The reaction O-H* + Ru(tmm)(CO)3 → O-Ru(CO)3(tmm·H)* (Ru(tmm)(CO)3 = tricarbonyl(trimethylenemethane)ruthenium) at a full inhibitor layer of 1,2,4-triazole (bound by triazole + OH* → C2H2N3* + H2O; 3.4 per nm²) on a-SiO₂ (4.1 OH/nm²) (1.45 nm² supercell, gas pressure 10 Pa) was studied in transition-state theory on optB88-vdW//r2SCAN+rVV10 (remark: not checked against measurements; an unconfirmed saddle; one patch of a glass that a learned potential made; the slab has a lower form; with estimated vibrations), where its log10 of the surface reaction rate constant relative to the adsorbed state, k in s⁻¹, T = 250 °C equals -7.2.